Calculated properties

Compound & System & Method & Remark & Infrared band strength per cell, summed over the two in-plane axes [km/mol] \\
\hline
α-cristobalite SiO2(101) with 4.9 single silanols per nm² & band of the Hf-N stretch of N bonded to two C and Hf (mixed with the rock of CH3 bonded to C; one mode per cell) at the reacting site before the step O-Hf(NEtMe)(OH)2* + H2O → O-Hf(OH)3* + HNEtMe (earlier: Hf(NEtMe)4 binds at O-H and loses NEtMe as HNEtMe, then H2O replaces the grafted group's NEtMe with OH, releasing HNEtMe (twice)), 1.6 nm² cell & GGA-PBEsol & not checked against measurements; less sure, as it couples to atoms that were held; rough, from few k-points & 14 \\